Calculated properties

Hf1 S2 Se2 Sn1 (Pm, monoclinic); DFT-HSE06; theoretical minimum direct band gap: 1.191 eV
Br1 I2 Lu1 (P21/m, monoclinic); DD-RSH-CAM+SOC; theoretical minimum direct band gap: 4.362 eV
Bi4 Cs1 K1 Mg4 Rb2 (I4mm, tetragonal); r²SCAN+D3(BJ)-ATM+SOC; theoretical minimum direct band gap: 0.462 eV
BaSrPt2O6 (Amm2), on the lattice of BaCaPt2O6; DFT-HSE06; theoretical minimum direct band gap: 2.635 eV
Li4 P1 Rb2 Sb1 (Pmm2, orthorhombic); HISS+SOC; theoretical minimum direct band gap: 1.394 eV; hole effective mass mh* harmonically averaged over directions: 0.410 mₑ; modulus of rigidity (Hill average): 12.24 GPa; Hill-averaged Young's modulus: 30.44 GPa; ν_VRH: 0.244; speed of sound (longitudinal, polycrystalline): 3.610 km s⁻¹
zinc-blende GaAs (F-43m, cubic), +3.6% uniaxial strain along [111], other dimensions held; N12-SX; theoretical minimum direct band gap: 0.970 eV; energy relative to the unstrained structure: 18.33 meV/atom; applied uniaxial stress (σ > 0 for tension): 6.112 GPa [measured: unstrained GaAs (F-43m): band gap 1.42 eV (298 K, direct)]
SrAgI2Br (C2), on the lattice of BaAgI2Br; evGW0@r²SCAN; theoretical minimum direct band gap: 4.534 eV
Cs1 Cu1 K4 O2 S1 (P4/mmm, tetragonal); DFT-HSE06; theoretical minimum direct band gap: 2.686 eV
Ga1 Nb1 O4 (F-43m, cubic), on the lattice of AlNbO4; DD-RSH-CAM; theoretical minimum direct band gap: 9.478 eV
I1 Li4 N1 (R-3m, rhombohedral); DFT-HSE06; theoretical minimum direct band gap: 2.921 eV
As2 Ba1 Li2 Sr1 (P-3m1, trigonal), on the lattice of Li2BaSrP2; DFT-HSE06; theoretical minimum direct band gap: 1.663 eV
ordered Mg0.75Zn0.25O (R-3m, rhombohedral), +0.8% uniaxial strain along [1-100]; DFT-r2SCAN; theoretical minimum direct band gap: 4.090 eV
Al6P5As (C222), at 3 GPa; DFT-HSE06; theoretical minimum direct band gap: 2.174 eV
In1 N3 Sc2 (Pmmm, orthorhombic); HLE17; theoretical minimum direct band gap: 1.162 eV
In1 Sc3 Se1 Te5 (R3m, rhombohedral); r²SCAN+D3(BJ); theoretical minimum direct band gap: 1.365 eV
Cs2 O5 P2 S1 (Imm2, orthorhombic), +2% biaxial strain in the (001) plane, other dimensions held; DFT-HSE06; theoretical minimum direct band gap: 5.533 eV